First-principles data

crystal, system, functional, remark, result
SiPh(OMe)3 adsorbed on β-Si3N4(0001) with 6.0 NH2 and 6.0 NH per nm², "coverage 0.67 × 10¹⁴ cm⁻², molecular state", r2SCAN+rVV10, -, "shortest hydrogen bond (N-H···O, from the surface's H to the acceptor) 2.07 Å"
"1,2,4-triazole adsorbed on α-cristobalite SiO2(101) with 2.4 OSiMe3 and 2.4 OH per nm²", "coverage 0.61 per nm², intact", r2SCAN+rVV10, "distant slab atoms move, so it may depend on the cell's size; one of several forms of this termination", "shortest hydrogen bond (O-H···N, from the surface's H to the acceptor) 1.73 Å; largest change in N-H bond length on adsorption 0.017 Å; largest change in C-N bond length on adsorption -0.009 Å; largest change in N-N bond length on adsorption -0.004 Å"
"HF/NH-terminated TiN(111), NH filling the next N layer", "coverage 1.08 × 10¹⁴ cm⁻², molecular state", r2SCAN+rVV10, an idealized termination, "shortest hydrogen bond (F-H···N, from the adsorbate's H to the acceptor) 1.77 Å; largest change in F-H bond length on adsorption 0.039 Å"
"MeOH adsorbed on 4H-SiC(0001), with one OH on each top Si atom", "coverage 1.02 × 10¹⁴ cm⁻², molecular state", r2SCAN+rVV10, an idealized termination, "shortest hydrogen bond (O-H···O, from the surface's H to the acceptor) 1.62 Å; largest change in O-H bond length on adsorption 0.013 Å; largest change in C-O bond length on adsorption 0.006 Å; largest change in C-H bond length on adsorption -0.003 Å"
"TiCp(NMe2)3 adsorbed on hydroxylated α-Al2O3(0001), with 15.3 bridging OH per nm²", "coverage 0.73 × 10¹⁴ cm⁻², molecular state", r2SCAN+rVV10, -, "shortest hydrogen bond (O-H···N, from the surface's H to the acceptor) 2.36 Å; largest change in Ti-C bond length on adsorption -0.052 Å; largest change in Ti-N bond length on adsorption 0.021 Å; largest change in C-N bond length on adsorption 0.010 Å"
SiI4 on Si(100)-(2×1) bearing an OH–H pair on every dimer in the same-side (non-alternating) arrangement along the row, "coverage 0.85 × 10¹⁴ cm⁻², molecular state", r2SCAN+rVV10, -, "shortest hydrogen bond (O-H···I, from the surface's H to the acceptor) 2.77 Å; largest change in I-Si bond length on adsorption 0.019 Å"
HBr adsorbed on amorphous InGaZnO4 with 6.9 OH per nm², "coverage 0.86 per nm², intact", r2SCAN+rVV10, "one small patch, and a learned potential made the glass; the surface is metastable, as it has a lower form; at best metastable, as a reacted form is lower in r2SCAN+rVV10", "shortest hydrogen bond (Br-H···O, from the adsorbate's H to the acceptor) 1.64 Å; largest change in Br-H bond length on adsorption 0.069 Å"
"HF adsorbed on hydroxylated wurtzite ZnO(10-10), with 3.0 terminal OH, 3.0 bridging OH and 3.0 H2O per nm²", "coverage 0.75 × 10¹⁴ cm⁻², molecular state", r2SCAN+rVV10, "at best metastable, as a reacted form is lower in r2SCAN+rVV10", "shortest hydrogen bond (F-H···O, from the adsorbate's H to the acceptor) 1.30 Å; largest change in F-H bond length on adsorption 0.139 Å"
"SO2-adsorbed hydroxylated anatase TiO2 (001) surface, 4.7 terminal OH groups/nm²", "coverage 0.78 × 10¹⁴ cm⁻², molecular state", r2SCAN+rVV10, the real surface's reconstruction is left out, "shortest hydrogen bond (O-H···O, from the surface's H to the acceptor) 1.96 Å; largest change in S-O bond length on adsorption 0.007 Å"